{"formula": "silver magnesium gallium telluride AgMgGaTe₃", "sg": "Cm", "xc": "r2SCAN+rVV10", "atomic volume [Å³/atom]": 31.3}
{"formula": "manganese iron silicide MnFe₃Si₄", "sg": "Im-3m", "xc": "DFT (r2SCAN)", "atomic volume [Å³/atom]": 10.2}
{"formula": "Li3Tl2Cd6InTe4Se8", "sg": "P2", "case": "(010) surface", "xc": "r2SCAN+rVV10", "surface energy [J m⁻²]": 0.38}
{"formula": "scandium titanium nitride Sc₄TiN₄", "sg": "I4/m", "xc": "DFT (r2SCAN)", "specific surface energy of the easiest face in its most favourable termination [J m⁻²]": 1.37, "work function ϕ of the energetically favoured termination of the easiest-to-form crystal face [eV]": 2.76}
{"formula": "cobalt manganese oxide CoMn₇O₈", "sg": "F-43m", "xc": "DFT (r2SCAN)", "atomic volume [Å³/atom]": 12.6}
{"formula": "NbGa₃ intermetallic", "sg": "I4/mmm", "xc": "DFT (r2SCAN)", "enthalpy of formation [eV atom⁻¹]": -0.35}
{"formula": "CaMgBe2Te4", "sg": "I-4", "xc": "HSE06 with spin-orbit coupling where it matters, at 300 K", "valence-band DOS effective mass md* from HSE06 [mₑ]": 0.63}
{"formula": "Mg4Ag11Be", "sg": "Pm-3m", "xc": "DFT (r2SCAN)", "enthalpy of formation [eV atom⁻¹]": -0.06}